First-principles data

We ran SevenNet-l3i5 (machine-learned potential) on CuScS2 (P3m1) and found that its energy of formation is -1.29 eV per atom.
We ran DFT (PBE) on Sn4GeC3 (P-43m) (remark: doubtful: it includes the strain energy of another functional's geometry) and found that its energy of formation is 0.79 eV per atom.
We ran SevenNet-l3i5 (machine-learned potential) on La2GeSiO7 (Cm) and found that its energy of formation is -2.88 eV per atom.
When Au2SnPSb (Amm2) is calculated with DFT (PBEsol), the energy of formation is 0.08 eV per atom.
When GeTiCSn (Pmm2) is calculated with DFT (PBE), the energy of formation is 0.36 eV per atom.
When MoHfV2Se8 (Cmmm) is calculated with DFT (PBE), the energy of formation is -0.60 eV per atom.
When NaBiTi2O6 (R3) is calculated with LAK (remark: doubtful: it includes the strain energy of another functional's geometry), the energy of formation is -2.71 eV per atom.
We ran PW91 on AlGa2ScO6 (R3) (remark: doubtful: it includes the strain energy of another functional's geometry) and found that its energy of formation is -2.54 eV per atom.
We ran DFT (PBE) on MgCu3S3Se (Pm) and found that its energy of formation is -0.41 eV per atom.
We ran DFT (PBEsol) on InAlO3 (Cm) and found that its energy of formation is -2.25 eV per atom.
When Sb4As3I3 (Cm) is calculated with DFT-LDA (remark: doubtful: it includes the strain energy of another functional's geometry), the energy of formation is -0.27 eV per atom.
We ran DFT (PBE) on CsSbNb2O7 (P4/mmm) (remark: doubtful: it includes the strain energy of another functional's geometry) and found that its energy of formation is -2.09 eV per atom.
We ran PET-MAD-S 1.6 (machine-learned potential) on In2NSb (Pmn21) and found that its energy of formation is 0.04 eV per atom.
When Ge4SnC3 (P3m1) is calculated with DFT (PBEsol) (remark: doubtful: it includes the strain energy of another functional's geometry), the energy of formation is 0.68 eV per atom.
When Lu2Si2O7 (C2/m) is calculated with DFT (PBEsol), the energy of formation is -3.27 eV per atom.
We ran DFT-LDA on ZrVPt2Si2 (Pmn21) (spins ferromagnetic) (remark: doubtful: it includes the strain energy of another functional's geometry) and found that its energy of formation is -0.89 eV per atom.
When Cd3SeTe2 (Imm2) is calculated with DFT-LDA, the energy of formation is -0.37 eV per atom.
When Cu6SbAsS8 (Pm) is calculated with DFT-LDA (remark: doubtful: it includes the strain energy of another functional's geometry), the energy of formation is -0.30 eV per atom.
We ran PBE+U on TbGdP2O8 (I-4m2) and found that its energy of formation is -3.49 eV per atom.
When KCdI2Br (P4/mmm) is calculated with DFT (PBEsol), the energy of formation is -1.11 eV per atom.
As measured, PbSe (Fm-3m) has a formation enthalpy of -102.9 kJ/mol (298 K). We ran SCAN on PbSe (P63/mmc) (remark: doubtful: it includes the strain energy of another functional's geometry) and found that its energy of formation is -0.45 eV per atom.
When Rb4CoAuC4 (P-3m1) is calculated with optB88-vdW, the energy of formation is 0.15 eV per atom.
When V3ReS4Se4 (P-6m2) is calculated with DFT-LDA (remark: doubtful: it includes the strain energy of another functional's geometry), the energy of formation is -0.75 eV per atom.
When SiC (F-43m) is measured, the formation enthalpy is -65.3 kJ/mol, or -0.338 eV/atom (cubic, beta, 298.15 K). When beta-SiC is calculated with DFT (PBEsol) (remark: doubtful: it includes the strain energy of another functional's geometry), the energy of formation is -0.27 eV per atom.
We ran DFT (PBE) on SnMgO2 (P4mm) (remark: doubtful: it includes the strain energy of another functional's geometry) and found that its energy of formation is -1.73 eV per atom.
We ran vdW-DF-cx on Sn3C2Ge (Cm) (remark: doubtful: it includes the strain energy of another functional's geometry) and found that its energy of formation is 0.69 eV per atom.
We ran LAK on TiNbSi4 (Amm2) (remark: doubtful: it includes the strain energy of another functional's geometry) and found that its energy of formation is -0.37 eV per atom.
We ran r2SCAN meta-GGA on Ti5CoAl10 (P4mm) and found that its energy of formation is -0.44 eV per atom.
Measurements on GeO2 (amorphous) find a formation enthalpy of -128.3 kcal/mol (298 K, glass). When GeO2 (C2221) is calculated with MACE-MPA-0 (machine-learned potential), the energy of formation is -1.77 eV per atom.
We ran DFT (PBEsol) on NbZrCN (R3m) and found that its energy of formation is -1.24 eV per atom.
When HgZn2SeTe2 (P3m1) is calculated with DFT (PBEsol), the energy of formation is -0.33 eV per atom.
When Zn3LiSbO6 (R-3c) is calculated with DFT (PBEsol), the energy of formation is -1.47 eV per atom.